formula  space group  functional  remark  ΔE_mix vs. P-62m InYGa and P-62m InLaGa [meV atom⁻¹]
Ga3YLa2In3  Amm2, no. 38  WC  doubtful: it includes the strain energy of another functional's geometry  2.860